formula, system, theory, remark, "isotropic 177Hf hyperfine splitting constant of the atom bearing the most spin density, in the 0 charge state [MHz]"
interstitial-type H defect near the interface of a monoclinic HfO2(001) layer on non-crystalline SiO2, "0.5 Å into the amorphous SiO2 from interface 2, bonded to 1 O at charge +1, bonded to 2 Hf at charge -1", HSE06, "one site in one model; the H stays a proton, with its electrons on the stack's own atoms; this method missed its lab check", 157.4